According to DFT-PBEsol, Mg2PbSiP4 (I-4) has an atomic volume of 23 Å³ per atom.